Simulation summary

| compound | space group | case | theory | result |
|---|---|---|---|---|
| HfSi5N8 | I-4, #82 | +2% isotropic strain within the (001) plane | B3PW91 | calculated band gap 5.10 eV |
| Nb3Zr2W3 | Immm, #71 | +1.2% shear deformation between [100] and [001] | CHGNet 0.3.0 (machine-learned potential) | energy relative to the unstrained cell 0.352 meV/atom; shear stress 0.503 GPa |
| AlPSiS | P3m1, #156 | - | LDA | hole mass (harmonic mean over directions) 0.439 m_e; shear modulus (Hill average) 22.82 GPa; Young's modulus (Hill average) 56.85 GPa; elastic constant C11 141.8 GPa; elastic constant C12 30.33 GPa |
| La4PSbAs2 | Cmmm, #65 | -2.25% isotropic strain within the (001) plane | CHGNet 0.3.0 (machine-learned potential) | energy relative to the unstrained cell 5.956 meV/atom; mean in-plane stress, positive in tension -1.400 GPa |
| Ti4W5 | P-3m1, #164 | (10-10)-plane biaxial strain: +2%, cell clamped out of plane | HSE06 | calculated band gap 0.00 eV |
| lithium niobate-type ZnGeO3 | - | pressure: 4.5 GPa | r2SCAN | electron effective mass 0.26 electron masses |
| InAl2Sb3 | Imm2, #44 | +0.75% shear deformation between [010] and [100] | mBJ | hole mass (harmonic mean over directions) 0.203 m_e |
| Cu4Al | P213, #198 | +2% isotropic strain within the (001) plane | r2SCAN | volume 12.4 Å³ per atom |
| CH3GeNO | Pnma, #62 | - | GLLB-SC | calculated smallest direct gap 8.478 eV |
| MgCdHg4Se2Te4 | C2 | - | BEEF-vdW | calculated band gap 1.41 eV |
| LaCo3CuC | P6/mmm, #191 | - | MACE-MPA-0 (machine-learned potential) | volume 12.9 Å³ per atom |
| C10H6O6 | C2/c | at 1 GPa | PBEsol+D3(BJ) | calculated band gap 2.29 eV |